Simulation summary

formula  space group  case  functional  remark  result
interstitial H near the interface of orthorhombic HfO2(100) on amorphous SiO2  -  6.1 Å into the orthorhombic HfO2 from interface 2, bonded to 1 O at charge +1, bonded to 2 Hf at charge -1  TASK  one site in one model; shallow levels aren't counted; its depth differs with its charge  thermodynamically stable charge state at EF = E_VBM of orthorhombic HfO2 1 e; favored charge state at EF = EC of orthorhombic HfO2 -1 e
bulk LaCl3 crystal  P63/m  etch reaction LaCl3(s) + H2O(g) → LaCl2(OH)(g) + HCl(g)  r2SCAN+rVV10  -  overall reaction energy, normalised to the number of atoms removed 4.03 eV
gaseous Si(iBu)Cl3  -  name: trichloro(isobutyl)silane  G0W0@ωB97X-D3(BJ)//ωB97X-D3(BJ)  -  ionisation energy of occupied level 1, counted from the highest, degenerate levels grouped 11.2 eV; ionisation energy of occupied level 2, counted from the highest, degenerate levels grouped 11.8 eV; ionisation energy of occupied level 3, counted from the highest, degenerate levels grouped 12.0 eV; ionisation energy of occupied level 4, counted from the highest, degenerate levels grouped 12.3 eV; ionisation energy of occupied level 5, counted from the highest, degenerate levels grouped 12.6 eV; ionisation energy of occupied level 6, counted from the highest, degenerate levels grouped 12.7 eV
thermal ALD of Ir on Ir(211) using Ir(acac)3 and O3  -  doses: 10 Pa for 2 s then 100 Pa for 10 s, with 5 s purges, acac: acetylacetonate  a mean-field microkinetic model on rev-vdW-DF2 (worse than guessing on published processes)  this model missed its lab check; every site acts as a step edge in the model; the model has no sink for the precursor's carbon, so any that stays limits growth; crowding rests on a rough rule; saturation is unsure, as dense layers rebuild the surface; etching; that may be false, as this functional puts deposition too far uphill; the outcome rests on a by-product's vapour pressure, which is very unsure; etching may be this functional's error  net per-cycle Ir growth at 400 °C -5.3 atoms/nm²
complex of one oxygen vacancy and 2 hydrogen atoms near the interface of amorphous SiO2 with the β-Ga2O3(-201) substrate  -  1.0 Å deep, β-Ga2O3 side of interface 1  HSE  one site in one model; includes a wider rearrangement of the stack; its depth differs with its charge; not checked against measurements  binding energy of 2 H relative to free atoms (positive = bound), in charge state +2 before and after 5.24 eV; binding energy of 2 H relative to free atoms (positive = bound), in charge state +1 before and after 5.21 eV
substrate-free ZrO2 film 6 cation layers thick, cut parallel to the (101) plane of the tetragonal P42/nmc crystal  -  (hkl) on the 3.6 × 3.6 × 5.2 Å cell, no adsorbates, 1 Y replacing Zr plus 1 H interstitial per 45 Å² in-plane cell, dopants in the outermost cation plane  r2SCAN on r2SCAN+rVV10 geometries  the same calculation in r2SCAN+rVV10 missed its lab check; the doped film is only metastable with the dopants in the middle  energy change on moving Y from the middle of the film to this layer (negative if favorable) -1.912 eV per Y
aminated m-HfO2(001) (bridging NH2: 3.8 nm⁻², bridging OH: 3.8 nm⁻²)  -  band of the N-H stretch of NH bonded to two Hf and Mo (one mode per cell) at the reacting site after the step N-H* + MoO2Cl2 → N-MoO2Cl* + HCl, cell covering 1.1 square nanometres  r2SCAN+rVV10  such values missed their lab check in r2SCAN+rVV10; the product may have lower forms  harmonic normal-mode frequency 3478 cm-1; 0→1 transition wavenumber (Morse oscillator estimate) 3319 cm-1; ν̃_harm with H replaced by ²H 2542 cm-1
conversion of [Ce(C3H3O4)(OH)(H2O)6]²⁺ to dissolved [Ce(C3H2O4)2(H2O)4] in water with uptake of one C3H2O4²⁻ and loss of 3 H2O  -  ligand, in any protonation state: malonate  ωB97M-V/SMD//B3LYP-D4 with no outer waters  this method missed its lab check; the method's mean absolute error on like measurements is 9.3 log units  binding constant expressed as log10 K at 25 °C 20.5; ΔrG° at 25 °C -116.9 kJ/mol
amorphous In2O3  -  O atom (bonded to 3 In; 3.35 Å from the defect) at interstitial H (charge -1; as H on metal; nearest metals In at 1.8 Å, In at 2.0 Å, In at 3.1 Å, In at 3.2 Å and In at 3.2 Å)  HSE06 on r2SCAN geometries  such values missed their lab check; a learned potential made the glass; usually not the lowest form at this charge  C_Q(¹⁷O) 6.05 MHz
polar-oriented GaN with Si3N4 overlayers  -  Si atom (bonded to 3 N at 1.73 to 1.77 Å and 1 Si at 2.63 Å; 1.3 Å from the defect's centre; 3.3 Å into the amorphous Si3N4 from the interface at the N face (000-1) of GaN) at an N vacancy (charge -1; 4.0 Å into the amorphous Si3N4 from the interface at the N face (000-1) of GaN) in a stack  PBEsol ΔSCF on HSE06 geometries  atoms' shifts narrowly missed their lab check; one small model of the interface; a bond of the stack has broken; the frozen core made Si's shifts 12% too large in test molecules  ΔEB(Si 2p) referenced to the average line position inside the a-Si3N4 layer without the defect -1.48 eV; initial-state contribution to the Si 2p core-level shift relative to the mean line position inside defect-free amorphous Si3N4 -1.03 eV; core-hole relaxation contribution to the Si 2p chemical shift vs. the defect-free a-Si3N4 interior average -0.45 eV
vacant Al site close to the coherent, pseudomorphic Al0.25Ga0.75N/GaN(0001) interface  -  d = 4.2 Å from interface 1 into Al0.25Ga0.75N, the Ga face (0001) of GaN against Al0.25Ga0.75N, 4-fold N coordination  HSE  one site in one model; this method missed its lab check  defect transition level above the valence band of GaN for charge 0 → -1, without lattice relaxation after the transition 2.04 eV; ionic relaxation energy in charge state -1 after a vertical transition from charge state 0 0.60 eV; defect transition level above the valence band of GaN for charge -1 → 0, without lattice relaxation after the transition 0.93 eV; ionic relaxation energy in charge state 0 after a vertical transition from charge state -1 0.51 eV; mass-weighted atomic displacement on charge capture or emission, ΔQ (0/-1) 2.0 amu^½ Å
cubic BAs  F-43m  As on B's site next to a vacancy of B, charge -1  r²SCAN  such values missed their lab check; one k-point can split like atoms by about 0.3 eV  As 3d XPS binding energy shift from the pristine host (initial-state approximation, one atom 1.2 Å away from the defect center) -0.84 eV; As 3d XPS binding energy shift from the pristine host (initial-state approximation, one atom 1.6 Å away from the defect center) 0.47 eV; initial-state contribution to the As 3d XPS binding-energy shift from the pristine crystal, averaged over 2 atoms 2.6 Å from the defect centre -1.73 eV; initial-state contribution to the As 3d XPS binding-energy shift from the pristine crystal, averaged over 2 atoms 2.9 Å from the defect centre 0.29 eV; As 3d XPS binding energy shift from the pristine host (initial-state approximation, one atom 3.5 Å away from the defect center) -1.12 eV; As 3d XPS binding energy shift from the pristine host (initial-state approximation, one atom 3.9 Å away from the defect center) 0.21 eV
zirconium silicate  I4_1/amd, no. 141  (La_Zr + La_Zr) complex, charge +2, spin 2, about C2 symmetry, nucleus: O with 1 Si at 1.65 Å and 1 Zr at 2.12 Å, with the most spin, mean of 2 alike  HSE  the defect's images may have set the spin's place  ¹⁷O HFC principal value Aii (lowest in magnitude) 11.4 MHz; intermediate-magnitude principal value of the ¹⁷O hyperfine tensor 11.7 MHz; principal component of A(¹⁷O) with the largest absolute value -60.6 MHz; core-polarisation term of the isotropic ¹⁷O HFCC 20.4 MHz
tetragonal (P42/nmc) phase of Hf0.5Zr0.5O2 with cation-site Y on 3.12% of cation sites and anion-site F on 1.56% of anion sites  -  zero stress, one Zr16Hf15YO63F special quasirandom structure (SQS)  r²SCAN  not checked against measurements  calculated bandgap energy (counting any defect levels) 4.81 eV
cubic calcium fluoride  -  (La_Ca + O_F) complex, charge 0, atom: Ca with 1 O at 2.31 Å and 7 F at 2.36 to 2.42 Å, 2.3 Å from the defect  PBEsol ΔSCF on r2SCAN geometries  such values missed their lab check, which had only other elements  Ca 2p core-level binding energy shift from the defect-free crystal -0.56 eV
substitutional Pt on the Si site with added H near the SiO2/Si(001) interface  -  3.6 angstroms inside the silicon from interface 1  HSE  one site in one model  spin-only total magnetic moment of the supercell, charge state -1 0.00 Bohr magnetons
ruthenium  P6_3/mmc, no. 194  Sb randomly substituted for Ru, defect-to-lattice-site ratio 3.1:100  GGA-PBEsol  -  smallest nearest-neighbour separation between antimony atoms 2.87 Å; minimum Sb–Ru nearest-neighbor distance 2.59 Å; smallest nearest-neighbour separation between ruthenium atoms 2.53 Å
rupture of the silicon–oxygen bond of the low-k organosilicate model compound Si(CH3)2(OH)-OSi(OH)3 by the H2PO4⁻ anion in an aqueous medium  -  with 3 extra explicit water molecules and 1 M etchant, via an associative route  r2SCAN-D4/SMD//B3LYP-D4  this method missed its lab check  G(reactant complex) − G(separated reactants) at 25 °C -20.1 kJ/mol; ΔG for forming the first intermediate, an adduct, from the separate reactants at 25 °C 77.2 kJ/mol; TS2 free energy referenced to the free reactants (H-transfer step, T = 25 °C) 82.9 kJ/mol; relative free energy at 25 °C of the adduct formed as the second intermediate, with the sum of the isolated reactants set to zero 68.8 kJ/mol; G_rel of TS3 (breaking Si···O bond, 2 H transfers, zero at separated reactants, 25 °C) 75.9 kJ/mol; ΔG of the product complex vs. separated reactants (25 °C) -8.6 kJ/mol
aluminum nitride  -  Ta_Al, μ_tot(q = 0) = 2 μB, μ_tot(q = -1) = 3 μB  DD-r2SCAN  -  mass-weighted structural difference ΔQ = (Σ mi ΔR_i²)^½ between charge states 0 and -1 5.10 amu^½ Å; max. atomic displacement, 0/-1 0.34 Å
Y-O bond breaking by H2O in the water-solvated Y(OH)2(H2O)-OY(OH)2(H2O) cluster model of Y2O3  -  microsolvated by 3 additional waters, hydrolysis in pure water  ωB97M-V/SMD//B3LYP-D4  this method missed its lab check; the metal has fewer neighbors than in many solids, so may react far more easily than its film; the metal may hold too few waters; ωB97M-V's barriers on metals are below measured ones; forms with a further bridge, which can be much lower, were left out  overall free-energy barrier ΔG‡ (25 °C, largest climb from the reactants or any earlier minimum) 36.6 kJ/mol; log10 of the Eyring rate constant per bond (s⁻¹) in pure water at 25 °C 6.4
a-In-Ga-O (cation ratio In:Ga = 1:2)  -  O atom (of a hydroxyl; neighbours Ga at 1.88 Å (which has 5 O), Ga at 1.88 Å (5 O); H at 0.977 Å; 0.98 Å from the defect) at interstitial H (charge -1; as a hydroxyl; nearest metals Ga at 2.4 Å, Ga at 2.4 Å, Ga at 2.5 Å, In at 2.6 Å and Ga at 3.1 Å)  LAK on r2SCAN geometries  such values missed their lab check; a learned potential made the glass; metals trap two of the electrons, and in HSE06 such forms are almost never as stable as charge +1; includes a lasting rearrangement of the glass  C_Q(¹⁷O) 6.76 MHz; quadrupole asymmetry parameter η 0.88
oxygen-transfer redox reaction IrCl(CO)3(g) + N2O(g) → IrOCl(CO)3(g) + N2(g)  -  -  PW6B95-D3(BJ)//ωB97X-D3(BJ)  the same calculation in ωB97M-V missed its lab check on activation energies; part of the path wasn't followed, so the barrier may be higher; a far lower saddle may exist  ΔH‡ (298 K, singlet path, vs. separated reactants) 199.9 kJ/mol
α-alumina  R-3c, no. 167  (Hf_Al + V_O) complex, charge -3, atom: O with 2 Al at 1.74 to 1.80 Å and 1 Hf at 2.17 Å, 2.2 Å from the defect  r²SCAN  -  ground-state Bader charge of O -1.61 e; Δq_Bader(O) relative to the pristine bulk 0.06 e
a-In-Zn-O (cation ratio In:Zn = 1:5)  -  H atom (of a hydroxyl; nearest O at 1.022 and 1.55 Å; its O has Zn at 1.93 Å (which has 4 O), Zn at 1.93 Å (4 O)) at interstitial H (charge -1; as a hydroxyl; nearest metals Zn at 2.4 Å, Zn at 2.6 Å, Zn at 2.7 Å, Zn at 2.9 Å and Zn at 3.0 Å)  HSE06 on r2SCAN geometries  such values missed their lab check, which had only other elements; a learned potential made the glass; it may ionize in a larger cell; metals trap two of the electrons, and in HSE06 such forms are almost never as stable as charge +1  nuclear quadrupole coupling constant C_Q of ²H 0.146 MHz; quadrupole asymmetry parameter η 0.05
dititanium nitride  P4_2/mnm, no. 136  migration of the Re interstitial  PBEsol on r2SCAN geometries  not checked against measurements; a lower, disordered structure isn't counted  migration barrier Em (∥ [001]) 0.16 eV; 3D migration barrier 0.57 eV; solution energy at the highest saddle point, relative to bulk Re 6.18 eV
vacant Ga site near the interface of pseudomorphic Al0.5Ga0.5N on GaN(0001)  -  4.2 Å into the GaN from interface 2, the N face, (000-1), of GaN against Al0.5Ga0.5N, at a site bonded to 4 N, Fermi level at the VBM of GaN, against α-Ga  HISS  one site in one model; the defect moves or rebonds away from this site; a hybrid's energy for a metal is a doubtful reference; not checked against measurements  formation energy, charge state +4 4.46 eV; formation energy, charge state +3 4.99 eV; formation energy, charge state +2 6.40 eV
a-In-Ga-O (cation ratio In:Ga = 1:5)  -  O atom (bonded to 3 Ga at 1.81 to 1.88 Å), undefected host, quenched structure no. 8  HSE06 on r2SCAN geometries  such values missed their lab check; a learned potential made the glass  C_Q(¹⁷O) 6.14 MHz
MgSe4Zn3  P-43m, no. 215  P_i, ordered compound, μi set to the pure elements  HSE  a lower state may be missing; the guest may have taken a host atom's site; not checked against measurements  ΔEf(q = +3) with the Fermi energy at the VBM 1.05 eV
2H-MoTe2 (P63/mmc) with V on 4.17% of the Mo sites (5.4×10²⁰ cm⁻³)  -  bulk layered crystal, periodic array of neutral dopants, at the undoped r2SCAN+rVV10 lattice, no spin-orbit coupling  TASK on r2SCAN+rVV10 geometries  not checked against measurements  ΔE_VBM (doped minus undoped, host cores aligned) 0.062 eV; Bloch character retained by the valence band edge 94 %; VBM weight on V 6.0 %; ΔE_CBM (doped minus undoped, host cores aligned) 0.024 eV; conduction-band-edge spectral weight after doping 99 %; CBM weight on V 2.4 %
hexagonal molybdenum ditelluride  -  Be_Mo  HSE  not converged with the cell's size  0–0 transition energy for electron capture starting from charge state 0 0.72 eV; lattice relaxation energy for electron capture by the 0 charge state 0.04 eV; free-to-bound emission peak (radiative electron capture, initial q = 0) 0.68 eV; FWHM at 300 K of the luminescence from electron capture by a centre of charge 0 0.10 eV
W vacancy near the amorphous HfO2/monolayer WS2 interface  -  3.1 Å from interface 2 on the monolayer WS2 side, 6-fold S-coordinated site  r2SCAN+rVV10  one site in one model; the carrier is trapped on other atoms nearby; the same calculation in HSE06 missed its lab check  U_eff (q = -1) 0.51 eV; U_eff (q = -2) 0.51 eV
0.781 at.% V-substituted Ge (Fd-3m, impurity density 3.4×10²⁰ cm⁻³)  -  periodic charge-neutral doping, pristine r2SCAN lattice constants, SOC not included, using the L-valley conduction band edge  r²SCAN  not checked against measurements  E_VBM − EF 0.177 eV; E_CBM − EF 0.716 eV